Computed values

[r²SCAN] GdP₅ [P2₁/m, No. 11]: electrons per atom (filled shells, Gd 5d) = 1.9, band centre from the valence band top (filled shells, Gd 5d) = -2.91 eV, electrons per atom (filled shells, Gd 4f) = 7.1, band centre from the valence band top (filled shells, Gd 4f) = -5.23 eV, electrons per atom (filled shells, P 3p) = 3.5, band centre from the valence band top (filled shells, P 3p) = -3.86 eV
[r²SCAN] HfZr₈ [I4/mmm, No. 139]: resistivity times mean free path along worst axis = 7.89 ×10⁻¹⁶ Ω m²
[r²SCAN] V₂Pd₃ [I4/mmm, No. 139]: colour CIELAB (L*) = 81, colour CIELAB (a*) = 1, colour CIELAB (b*) = 1, colour CIELAB (C*) = 2
[r2SCAN+U] Sr₃Ti₅O₁₂ [C2/c, No. 15]: electrons per atom (filled shells, Ti 3d) = 2.0, band centre from the valence band top (filled shells, Ti 3d) = -4.57 eV, electrons per atom (filled shells, O 2p) = 5.0, band centre from the valence band top (filled shells, O 2p) = -4.54 eV
[r²SCAN] ZrAsSe [Immm, No. 71]: absorption of a small sphere in water (400 to 700 nm) = 9.8 μm²/μm³, absorption of a small sphere in water (700 to 1350 nm) = 5.3 μm²/μm³
[r²SCAN] Mg₂ZnAl [Amm2, No. 38]: unscreened plasma energy of free electrons = 7.66 eV, least unscreened plasma energy over polarisations = 6.66 eV, lowest plasmon = 12.56 eV, plasmonic quality −ε1/ε2 at 633 nm = 0.91, sunlight absorbed by an opaque piece = 20 %, daylight through a 10 nm film = 11 %
[r2SCAN+rVV10 shifted to the HSE06 gap] Ag2HgGeTeS3 [Cm]: computed onset above band gap = 0.19 eV, onset of direct absorption at 10 per μm = 2.39 eV, direct absorption at 589 nm = 7.2 per μm, efficiency of an ideal solar cell 0.5 μm thick by direct absorption = 21.9 %
[r2SCAN+U] Cu₂FeO₄ [I4₁/amd, No. 141]: nearest neighbours (Cu–O) = 1.89 Å, nearest neighbours (Fe–O) = 1.89 Å
[r²SCAN] Mg2Ag5Ga [Pbam]: resistivity times mean free path along worst axis = 11.8 ×10⁻¹⁶ Ω m²
[r2SCAN+rVV10] Y₆C₂O [C2/m, No. 12]: permittivity at 633 nm (ε1) = 0.81, permittivity at 633 nm (ε2) = 7.9
[r²SCAN] Fe₅PdPt₆ [Cmmm, No. 65]: computed band gap = 0.00 eV
[r²SCAN] Ag₂PO₄ [P2₁/m, No. 11]: states at the Fermi level per eV per atom of its element (Ag 4d) = 0.41, states at the Fermi level per eV per atom of its element (P 3p) = 0.008, states at the Fermi level per eV per atom of its element (O 2p) = 0.22
[r²SCAN] SrCa₂Ir [Cmcm, No. 63]: nearest neighbours (Ca–Ir) = 2.95 Å, nearest neighbours (Sr–Ir) = 3.09 Å
[r²SCAN] Pd₆CuAs [I4/mmm, No. 139]: formation energy = -0.18 eV/atom
[r2SCAN+rVV10] PrNdO2Br2 [P4mm]: electron density of states mass = 0.52 m_e, effective density of conduction states at 300 K = 9.4e+18 per cm³, distance to the next conduction band = 0.10 eV, hole mass = 1.5 m_e, hole density of states mass = 2.9 m_e, effective density of valence states at 300 K = 1.3e+20 per cm³
[r2SCAN+rVV10 shifted to the HSE06 gap] CaBi₂S₄ [Cmcm, No. 63]: computed onset above band gap = 0.19 eV, onset of direct absorption at 10 per μm = 2.51 eV, direct absorption at 589 nm = 2.9 per μm, efficiency of an ideal solar cell 0.5 μm thick by direct absorption = 23.0 %
[r2SCAN+rVV10] C₅H₈BrIN₂OS [P1̄, No. 2]: bulk modulus = 13 GPa
[r²SCAN] Gd₄Zr₃O₁₂ [P1̄, No. 2]: elastic constant (C24) = 7.8 GPa, elastic constant (C25) = -6.1 GPa, elastic constant (C26) = -3.3 GPa, elastic constant (C34) = 3.3 GPa, elastic constant (C35) = 19.8 GPa, elastic constant (C36) = -12.7 GPa
[r²SCAN] CoRh₄Zn₂Ge [P4/mmm, No. 123]: resistivity times mean free path along worst axis = 27.0 ×10⁻¹⁶ Ω m², spin polarisation of current = 46 %
[r²SCAN] Mn3Si4 [I4/mmm]: mean Bader basin volume (Mn) = 10.7 Å³, mean Bader basin volume (Si) = 11.0 Å³
[r2SCAN+U] LiFe(HPO₃)₂ [I4̄2d, No. 122]: gap slope with pressure = 12.8 meV/GPa, computed gap slope with log volume = -0.64 eV, computed least direct gap slope with log volume = -0.65 eV, log moment slope with log volume = 0.00, hydrostatic bulk modulus = 49.7 GPa
[r²SCAN] Y₂IrInC [P4/mmm, No. 123]: wavelength (dip in reflectance) = 500 nm, reflectance (dip in reflectance) = 44 %
[r2SCAN+rVV10 shifted to the HSE06 gap] Cs₂NbNiS₄ [Fddd, No. 70]: refractive index at long wavelengths = 2.08, electronic permittivity = 4.34, refractive index at 589 nm = 2.18, birefringence at long wavelengths = 0.284, birefringence at 589 nm = 0.356, onset of direct absorption at 1 per μm = 2.59 eV
[r²SCAN] MgVPd14 [P4/mmm]: mean Bader charge (Mg) = 1.62 e, mean Bader charge (V) = 1.31 e, mean Bader charge (Pd) = -0.21 e